Computed values

| Formula | Case | Functional | Remark | Workfunction [eV] |
|---|---|---|---|---|
| HfZrTe₂Se₂ | nanosheet, biaxial in-plane strain ε = -0.8% | DFT (r2SCAN) | doubtful | 4.9 |
| CrSbS3 | sheet | WC | doubtful | 5.1 |
| V₂GeO₂ | nanosheet | RPBE | doubtful | 5.2 |
| ZrSnTe₄ | nanosheet | DFT (PBEsol) | - | 5.2 |
| TaMoS₄ | nanosheet, in-plane uniaxial ε = +1%, ⊥ shortest lattice translation | DFT (PBE) | - | 6.0 |
| ZnSc₂S₄ | nanosheet | DFT (PBEsol) | doubtful | 6.5 |
| tungsten(IV) sulfide | nanosheet, εyy = +1.5%, other strain components zero, y in-plane and ⊥ shortest lattice vector | DFT (PBE) | - | 5.6 |
| TaRe2S5Se | sheet, +2.4% uniaxial strain in its plane, at right angles to a shortest lattice vector, other dimensions held | DFT (PBE) | doubtful | 4.7 |
| HfSnSe4 | sheet, -0.5% biaxial strain in its plane | DFT (PBE) | - | 5.7 |
| Mn₂P₂S₃Te₃ | nanosheet, biaxial in-plane strain ε = +2% | DFT (PBEsol) | doubtful | 4.9 |
| V₃Se₄S₂ | nanosheet, cell parameters taken from Sn₃Se₄S₂ | DFT (PBEsol) | - | 5.6 |
| TiSSe | sheet, +2.4% uniaxial strain in its plane, at right angles to a shortest lattice vector | revPBE | - | 5.4 |
| MoSeTe | nanosheet, biaxial in-plane strain ε = +4.5% | r2SCAN+rVV10 | - | 5.0 |
| TaWS₂Se₂ | nanosheet | DFT (PBEsol) | doubtful | 5.6 |
| Mo₄SSeTe₆ | nanosheet, biaxial in-plane strain ε = +1.5% | DFT (r2SCAN) | doubtful | 4.9 |
| Nb₂Mo₂S₅Se₃ | nanosheet, biaxial in-plane strain ε = +1% | r2SCAN+rVV10 | - | 6.0 |
| iridium(IV) oxide | nanosheet | rVV10 | - | 6.4 |
| ReSeTe | nanosheet | PW91 | doubtful | 3.6 |
| WVS₄ | nanosheet | DFT (PBE) | - | 5.9 |
| WTe2 | sheet, +4% uniaxial strain in its plane, at right angles to a shortest lattice vector, other dimensions held | DFT (PBE) | - | 4.4 |
| ZrSnSe₄ | nanosheet | DFT (PBE) | - | 6.0 |
| ZrSeTe | nanosheet, in-plane uniaxial ε = -2%, ⊥ shortest lattice translation | WC | doubtful | 4.8 |
| tantalum disulphide | nanosheet, biaxial in-plane strain ε = -1.5% | DFT (PBEsol) | - | 5.9 |
| TiVS₄ | nanosheet | DFT (PBEsol) | - | 5.6 |